bare Ta(110), B atom (in BCl2; bonded to 2 Cl, and to 3 Ta of the surface) of the adsorbed product of the step BCl3 → BCl2* + Cl*, coverage 0.81 per nm²
functional: RPBE ΔSCF on r²SCAN+rVV10 geometries
remark: its lab check passed, but had no case like this; the product may have lower forms
B 1s BE (vs. E$_{F}$, one-point calibration to experiment): 189.86 eV

bare anatase TiO2(101), B atom (bonded to 3 F, and to O of the surface) of intact adsorbed BF3, coverage 0.86 per nm²
functional: r²SCAN ΔSCF on r²SCAN+rVV10 geometries
remark: its lab check passed, but had no case like this
B 1s core ionization energy (relative to the vacuum level of the surface with no adsorbate, calibrated using one experimental peak): 199.05 eV

amorphous InGaZnO$_{4}$ with 6.9 OH groups/nm², B atom (in BClHO; bonded to O and Cl, and to O of the surface) of the adsorbed product of the step O-BCl2* + H2O → O-BCl(OH)* + HCl (earlier: BCl3 binds at O-H and loses Cl as HCl), coverage 0.86 × 10¹⁴ cm⁻²
functional: PBEsol ΔSCF on r²SCAN+rVV10 geometries
remark: its lab check passed, but had no case like this; one small patch, and a learned potential made the glass; the surface is metastable, as it has a lower form; the product may have lower forms
B 1s core ionization energy (relative to the vacuum level of the surface with no adsorbate, calibrated using one experimental peak): 196.76 eV

(0001) surface of ruthenium with every fcc hollow occupied by one hydrogen atom, B atom (bonded to 4 H, and to 3 Ru of the surface) of intact adsorbed BH3, coverage 0.99 × 10¹⁴ cm⁻²
functional: PBEsol ΔSCF on r²SCAN+rVV10 geometries
remark: its lab check passed, but had no case like this; a bond of the surface opens
B 1s BE (vs. E$_{F}$, one-point calibration to experiment): 189.40 eV

(110)Si/SiO$_{2}$ structure, added B atom (bonded to 2 O at 1.36 Å and 1 Si at 2.07 Å; 1.0 Å into the amorphous SiO2 from the interface) at a Si dangling bond (backed by two O and one Si) with B in place of the Si (charge 0; 1.0 Å into the amorphous SiO2 from the interface) in a stack
functional: HSE06 ΔSCF
remark: atoms' shifts narrowly missed their lab check; one small model of the interface
B 1s peak position in binding energy (zero at the Si VBM, one-point experimental calibration): 191.04 eV

clean monoclinic ZrO$_{2}$(-111) surface, B atom (bonded to 3 Cl, and to O of the surface) of intact adsorbed BCl3, coverage 0.75 × 10¹⁴ cm⁻²
functional: PBEsol ΔSCF on r²SCAN+rVV10 geometries
remark: its lab check passed, but had no case like this
B 1s core ionization energy (relative to the vacuum level of the surface with no adsorbate, calibrated using one experimental peak): 197.66 eV